First-principles data

the gas-phase dissociative electron attachment e⁻ + AlMe2(NMe2) → AlMe2⁻ + NMe2 by B2GP-PLYP-D3(BJ)//ωB97X-D3(BJ) (remark: not checked against measurements) => thermochemical threshold energy at 0 K 3.27 eV
gas-phase dissociative ionization e⁻ + Mg(NEt2)(OH) → Mg(NEt2) + OH⁺ + 2 e⁻ by B2GP-PLYP-D3(BJ)//ωB97X-D3(BJ) (remark: not checked against measurements) => thermochemical threshold energy at 0 K 17.64 eV
monoclinic HfO2(-111) hydroxylated to 2.3 OH/nm² at terminal sites and 2.3 OH/nm² at bridging sites, tetrakis(dimethylamido)hafnium adsorbed, 1.31 nm² surface unit cell by rev-vdW-DF2//r2SCAN+rVV10 (remark: not checked against measurements) => molecular adsorption energy (negative if bound) -2.41 eV
w-CoO(0001) with a bridging OH density of 5.7 × 10¹⁴ cm⁻² (Co native oxide model), reaction [C2H3O2]* + HfCl4 → Cl* + [C2H3O2]HfCl3* at a full inhibitor layer of acetic acid (bound by AcOH + OH* → C2H3O2* + H2O; 5.7 per nm²), 1.40 nm² surface unit cell by rev-vdW-DF2//r2SCAN+rVV10 (remark: not checked against measurements; a higher saddle may lie on the way; an unconfirmed saddle; this method nearly closes the oxide's gap) => transition-state energy (relative to the separated reactants) 0.08 eV, activation barrier (from the adsorbed state) 0.35 eV
clean Ru(0001) surface, Cl atom (bonded to Si, and to Ru of the surface; one of 3 alike) of intact adsorbed SiCl4, adsorption density 0.99 nm⁻² by RPBE ΔSCF on r2SCAN+rVV10 geometries (remark: its lab check passed, but had no case like this; at best metastable, as a reacted form is lower) => core-level Cl 2p3/2 binding energy (from the Fermi level, calibrated to one measured line) 200.58 eV
amorphous In-Ga-Zn oxide (In:Ga:Zn = 5:1:6), In atom (bonded to 5 O at 2.08 to 2.29 Å) (the higher in coupling of 2 such), defect-free, quenched sample 1 by HSE06 on r2SCAN geometries (remark: such values missed their lab check, which had only other elements; a learned potential made the glass) => quadrupole coupling C_Q of ¹¹⁵In 348 MHz
bare W(110), reaction [S]* + TaCl5 → Cl* + [S]TaCl4* at a full inhibitor layer of butanethiol (bound by BuSH → C4H9* + S* + ½ H2; 2.7 per nm²), 1.48 nm² cell by r2SCAN+rVV10 (remark: not checked against measurements; an unconfirmed saddle) => transition-state energy (relative to the separated reactants) 0.25 eV, activation barrier (from the adsorbed state) 1.10 eV
the reaction SiH3N(CH3)2* → SiH2N(CH3)2* + H* on Ni-terminated δ-Ni2Si(100) (axes b < a < c) precovered with 1.3 iPr-amd per nm², 1.57 nm² cell, iPr-amd: N,N'-diisopropylacetamidinate by r2SCAN+rVV10//rev-vdW-DF2 (remark: the same calculation in rev-vdW-DF2 missed its lab check on clean surfaces' barriers; the layer rearranges into a higher form than its reference, and a lower one may exist; the clean surface's cell may differ in width) => energy of the transition state less that on the clean surface, both relative to the gas 0.61 eV
the aqueous cleavage of the Si-N bond of Si(NH2)3-N(SiH3)2 (a cluster model of silicon nitride) by OH⁻, 3 further explicit waters, etchant at 1 mol/L, associative path by B3LYP-D4/C-PCM (remark: this method missed its lab check; ωB97M-V's Si-N barriers are far below those from measured etch rates) => Gibbs energy rise at 25 °C (between the two points that set ωB97M-V's barrier) 71.2 kJ/mol
GaN (P63mc) with Zn on 1.39% of the Ga sites (6.1×10²⁰ cm⁻³), periodic array of neutral dopants, at the undoped r2SCAN lattice, no spin-orbit coupling by LAK on r2SCAN geometries (remark: not checked against measurements) => shift of the valence band edge on doping (aligned at the host's cores) 0.101 eV, spectral weight kept by the valence band edge 78 %, share of the valence band edge on Zn 4.7 %, shift of the conduction band edge on doping (aligned at the host's cores) 0.035 eV, spectral weight kept by the conduction band edge 100 %, share of the conduction band edge on Zn 0.4 %
reaction Co(CO)3(NO)(g) + 5/2 H2(g) → Co(s) + 3 CO(g) + NH3(g) + H2O(g) by r2SCAN+rVV10//rev-vdW-DF2 (remark: this method missed its lab check, putting depositions too far uphill) => electronic reaction energy -0.84 eV, reaction free energy with each gas at 1 bar (200 °C) -1.72 eV, reaction free energy with each gas at 1 bar (300 °C) -1.96 eV, reaction free energy with each gas at 1 bar (400 °C) -2.20 eV
oxygen vacancy in amorphous In–Ga–O (In:Ga = 1:2), 180-atom supercell, sample 6 by r²SCAN (remark: a learned potential made the glass; not checked against measurements; the RPA puts such levels lower in energy) => transition level below conduction band (+2/0, between each charge's most stable site) -0.26 eV
ZrF4 (β polymorph), (100) surface, reaction Zr(acac)3* + F* + Sn(acac)2(g) → Zr(acac)4* + SnF(acac)(g) at a top Zr atom (originally bonded to 6 F), surface unit cell of 1.54 nm² by HSE06-D3(BJ)//r2SCAN+rVV10 (remark: not checked against measurements; a state may be metastable; crowded by its periodic images) => reaction energy of the ligand's uptake 0.62 eV
a-InGaZnO4 at a low density of 4.75 g/cm³, O vacancy holding two H (charge +1; as H2; the missing O was bonded to 2 In, 1 Ga and 1 Zn; nearest metals Zn at 2.2 Å, Ga at 2.3 Å, In at 2.6 Å, In at 2.6 Å and Ga at 3.2 Å) by r²SCAN (remark: not checked against measurements; a learned potential made the glass; this form is never the stable one in HSE06) => standard deviation of the whole ESR pattern from In, Ga and H hyperfine splittings 77.2 mT, standard deviation of the whole ESR pattern from In, Ga and H hyperfine splittings (without the nucleus that adds most) 51.0 mT, participation ratio of the spin (as a share of a cell of about 170 atoms) 0.047
beta-Ga2O3, carbon–nitrogen defect pair (C_O–N_O), charge 0, spin 1/2, on the O site with 3 Ga at a mean 1.87 Å and the O site with 3 Ga at a mean 1.87 Å, about Cs symmetry, nucleus: Ga with 3 O at 1.83 to 1.84 Å and 1 N at 1.97 Å, 2.75 Å from the atom with the most spin, mean of 2 alike by PBEsol on HSE06 geometries (remark: this charge is never the stable one; the isotropic part lacks core polarization) => isotropic ⁶⁹Ga hyperfine coupling a 190 MHz, axial ⁶⁹Ga hyperfine coupling b (A∥ = a + 2b) 12.7 MHz
oxygen vacancy in a stack of a-Ta2O5 between two TiN(001) electrodes, interface 1, a-Ta2O5 side, 3.9 Å from the electrode's surface plane, site bonded to 2 Ta, 8.6×10¹³ /cm² by HSE (remark: one site in one model; not checked against measurements) => formation energy at the electrode's Fermi level (against O2 molecules) 5.41 eV, scavenging energy to move this site's O into the electrode (negative if favourable) (on an inner site of the electrode's N, which is pushed towards the interface or into it) 6.29 eV, scavenging energy to move this site's O into the electrode (negative if favourable) (in a vacancy of N that the electrode already has) 1.24 eV, energy to move this site's O to the nearer interface (negative if favourable) 2.12 eV
polar Pca2₁ phase of ZrO2 with 3.12 cat.% Sr and compensating vacancies on 1.56% of O sites, (001) epitaxial film, biaxial strain of -3%, alloy modelled by one Zr31SrO63 SQS, spatially uniform switching via a tetragonal structure by r²SCAN (remark: not checked against measurements) => switching barrier 42.5 meV per formula unit, energy of the reversed state relative to the start, with the dopants left in place 33.6 meV per formula unit, spontaneous polarization (half the charge switched along c) 54.6 μC/cm²
gaseous guan, name: the neutral radical of the N,N'-diisopropyl-2-dimethylamidoguanidinato ligand by B2GP-PLYP-D3(BJ)//ωB97X-D3(BJ) (remark: not checked against measurements) => vertical ionization energy 8.17 eV, adiabatic ionization energy (the cation is rearranged) 5.27 eV, vertical electron affinity 1.86 eV, anion vertical detachment energy 2.29 eV
Si(OSiH3)3–CH3 + HF (aqueous Si–C cleavage, low-k organosilicate cluster model), 3 more waters included explicitly, 1 mol dm⁻³ etchant, proceeds directly with no adduct by r2SCAN-D4/SMD//B3LYP-D4 (remark: this method missed its lab check; the change with temperature is unreliable) => log10 of the Eyring rate per bond in s⁻¹ (80 °C, 1 mol/L of etchant) -12.2
dissociation of [Pd(NO3)(H2O)3]⁺ into [Pd(NO3)(OH)(H2O)2] and H⁺ in aqueous solution, ligand, in any protonation state: nitrate by PBE0-D3(BJ)/SMD//B3LYP-D4 with 12 explicit outer waters (remark: the same calculation in ωB97M-V/SMD missed its lab check; the method's mean absolute error on like measurements is 2.2 log units) => pKa at 25 °C 3.3
gas-phase reaction SiCl3(NHMe) → SiCl3 + NHMe by CCSD(T)//PBE0-D3(BJ) (remark: not checked against measurements) => bond dissociation enthalpy at 298 K 435.9 kJ/mol
OH-terminated amorphous Al2O3 (7.2 OH nm⁻²), reaction [C6H5N]H* + Hf(NMe2)4 → [C6H5N]Hf(NMe2)3* + HNMe2 (Hf(NMe2)4 = tetrakis(dimethylamido)hafnium) at a full inhibitor layer of aniline (bound by aniline + OH* → C6H6N* + H2O; 4.5 per nm²), less one molecule per cell,, A = 1.11 nm², P = 10 Pa by transition-state theory on HSE06-D3(BJ)//r2SCAN+rVV10 (remark: not checked against measurements; one patch of a glass that a learned potential made; the slab has a lower form; with estimated vibrations) => log10 of the net rate per site in s⁻¹, ignoring competing reactions (150 °C) -21.0, log10 of the net rate per site in s⁻¹, ignoring competing reactions (250 °C) -18.2, log10 of the net rate per site in s⁻¹, ignoring competing reactions (350 °C) -16.3
La–Ga co-doped polar o-phase Hf0.5Zr0.5O2 (Pca2_1) with La on 3.12% and Ga on 3.12% of cation sites, compensated by vacancies on 1.56% of O sites, no applied stress, one SQS realization with cell contents Hf15Zr15LaGaO63 by LDA => mean static permittivity (at fixed strain) 23.2, static permittivity along the long axis a (at fixed strain) 21.0, static permittivity along b (at fixed strain) 24.4, static permittivity along the polar axis c (at fixed strain) 24.3
AlSb (F-43m), Ge on Al's site, charge +1, no free-carrier scattering, 1e20 defects/cm³ by HSE06 (partly with r2SCAN force constants) + T-matrix and Boltzmann transport (remark: the same calculation in r2SCAN missed its lab check on dopants that give free carriers; the defect's scattering is probably a little low) => reduction of the lattice thermal conductivity at 300 K 33 %, added thermal resistivity at 300 K 7.1 m K/kW
otherwise H-covered Si(001)-2×1 with unrebonded SB steps, reaction NH3(g) → NH2* + H* (dissociative adsorption) at two neighbouring atoms of a step's edge (bare Si and bare Si), 4.73 nm² cell by r2SCAN+rVV10 => zero-point correction to the activation barrier (from the adsorbed state) -0.18 eV, zero-point correction to the transition-state energy (relative to the separated reactants) -0.05 eV, zero-point correction to the adsorption energy before reaction 0.13 eV, zero-point correction to the reaction energy (from the separated reactants to the product) -0.02 eV
the product complex of the gas-phase ligand exchange AlH(CH3)2 + SiH2Cl2 → AlH(CH3)Cl + SiH2ClCH3, singlet by PW6B95-D3(BJ)//ωB97X-D3(BJ) (remark: not checked against measurements) => enthalpy at 298 K relative to the separated reactants -125.8 kJ/mol
OH-terminated amorphous Ta2O5 (4.7 OH nm⁻²), bis(tert-butylimido)bis(dimethylamido)molybdenum adsorbed, 1.27 nm² surface unit cell by r2SCAN+rVV10 (remark: not checked against measurements; a lower, reacted state exists; crowded by its periodic images; one patch of a glass that a learned potential made; the slab has a lower form) => molecular adsorption energy (negative if bound) -1.92 eV
Hf0.25Zr0.75O2, tetragonal, S.G. P42/nmc, 3.12% of cation sites occupied by Ge, no applied stress, one SQS realization with cell contents Zr24Hf7GeO64 by GGA-PBEsol (remark: not checked against measurements) => shortest edge of the pseudocubic cell 5.060 Å, middle edge of the pseudocubic cell 5.060 Å, longest edge of the pseudocubic cell 5.171 Å
H-passivated Ge(001)-(2×1), reaction SiCl2(g) + H* → SiHCl2* (insertion in a surface bond) at a surface Sn atom next to Ge, surface cell area 2.56 nm² by ωB97M-V//r2SCAN+rVV10 (remark: not checked against measurements) => activation barrier (from the adsorbed state) 0.66 eV, transition-state energy (relative to the separated reactants) 0.03 eV, reverse barrier 2.03 eV
reaction Ir(EtCp)* → Ir* + (EtCp)* on Si-terminated IrSi(011) (axes b < a < c) by r2SCAN+rVV10//rev-vdW-DF2 (remark: the same calculation in rev-vdW-DF2 missed its lab check; DFT didn't follow the whole path) => activation barrier from the adsorbed reactant 3.17 eV
the gas-phase ion-pair formation e⁻ + PH2Me → PHMe⁺ + H⁻ + e⁻ by PBE0-D3(BJ)//ωB97X-D3(BJ) (remark: not checked against measurements) => thermochemical threshold energy at 0 K 11.50 eV
α-cristobalite SiO2(101) surface with a single-silanol density of 4.9 nm⁻², reaction O-Hf(NEtMe)3* + NH3 → O-Hf(NH2)(NEtMe)2* + HNEtMe (co-reactant's ligand exchange; following O-H* + Hf(NEtMe)4 → O-Hf(NEtMe)3* + HNEtMe; the grafted Hf is bonded to one O and one OH of the surface), surface cell area 1.63 nm² by HSE06-D3(BJ)//r2SCAN+rVV10 (remark: r2SCAN+rVV10 missed its lab check on barriers; a barrierless path may exist; a lower path may exist; other bonds change too) => activation barrier (from the adsorbed state) 1.21 eV, transition-state energy (relative to the separated reactants) 0.45 eV, reverse barrier (from the adsorbed products) 1.00 eV